Crystal, System, Functional, Remark, Hf-177 isotropic HFCC [MHz], ¹⁷⁷Hf anisotropic hyperfine parameter b (A∥ = a + 2b) [MHz]
monoclinic HfO2, "pair made of tin on the hafnium site and aluminum on the hafnium site, charge 0, spin 1/2, about C1 symmetry, nucleus: Hf with 7 O at 2.03 to 2.28 Å, 2.28 Å from the atom with the most spin", r²SCAN on HSE06 geometries, "a lower, rearranged state exists; the isotropic part lacks core polarization", -15.5, -0.76